compound & symmetry & theory & formation energy [eV per atom] \\
\hline
pyrite-type PtBi$_2$ & - & r2SCAN+rVV10 & -0.27 \\
Cs$_4$MgCl$_6$ & No. 167 & r2SCAN+rVV10 & -2.33 \\